Computed values

crystal, space group, system, functional, remark, result, measured
Sr2CoO2Cl2, "I4/mmm, no. 139", "aluminum-on-cobalt substitution (AlCo), 1 in every 5 substituted", HSE12, -, spin polarization ratio near the Fermi energy -99.99 %; net μ_spin per cell 11 Bohr magnetons; highest spin moment of any atom 2.480 Bohr magnetons, -
CuAg3Sb4S8, "Pm, no. 6", -, PET-MAD-S 1.6 (machine-learned potential), -, formation energy per atom -0.28 eV/atom, -
(11-20) RuNiCu2 surface, "R3m, no. 160", 6.4 Å thick film, HSE06, "doubtful: the cells may be in different spin or electronic states, so their differences needn't come from the stated change", DOS near E_F (about ±0.2 eV) 0.290 states/eV per atom, -
Zr2Nb2WC5, "Cm, no. 8", "titanium-on-zirconium substitution (TiZr) (site 2 of 2), 1 in every 6 substituted", r²SCAN, -, DOS near E_F (about ±0.4 eV) 0.304 states/eV per atom, -
(110) Zr5Fe4Co surface, "P4/mmm, no. 123", 4.4 Å thick film, HSE06, -, calculated E_g 0.00 eV, -
Y5Nb2O12, "C2/m, no. 12", -, r²SCAN, -, volume 13.4 Å³/atom, -
(110) Ta5VMo4 surface, "P4/mmm, no. 123", 6.8 Å thick film, r²SCAN+SOC, -, DOS near E_F (about ±0.2 eV) 1.029 states/eV per atom, -
Cu3AgCd2Ge2Te8, C2, -, r²SCAN, -, ΔE_mix vs. I-42m Cu2CdGeTe4 and I-42m Ag2CdGeTe4 2.757 meV per atom, -
(100) potassium manganese fluoride surface, "P21/m, no. 11", 8.8 Å thick film, LDA+U, not the ground state, calculated E_g 2.55 eV, -
HfRhNiZn, "I-4m2, no. 119", -, r²SCAN+rVV10, -, formation energy per atom -0.62 eV/atom, -
IrCo6Pt, "Pmmm, no. 47", "neutral platinum-site vacancy (VPt), 32-atom host supercell, chemical potentials taken from the elemental phases", MS-B86bl, doubtful: it includes the strain energy of another functional's geometry, ΔE_f 1.47 eV, -
BeZnS2, "I-42d, no. 122", -, DD-r²SCANH, -, calculated widest band gap in the vicinity of the Fermi level 4.623 eV; calculated E_gap (HOMO-LUMO) 4.623 eV, -
HfNiPdSn, "F-43m, no. 216", -, PBEsol, -, volume 16.2 Å³/atom, -
Li2BaP2, "Fmmm, no. 69", -, r²SCAN, -, volume 20.2 Å³/atom, -
CaC12, "P6/mmm, no. 191", "2D sheet, layer number N = 1", HSE12s, -, calculated E_g 0.00 eV, "bulk CaC12 (simple cubic): band gap 0 eV (a metal, no gap)"
(010) GaAlSSe2 surface, "Cc, no. 9", 11.5 Å thick film, HSE12s+SOC, -, calculated E_g 3.02 eV, -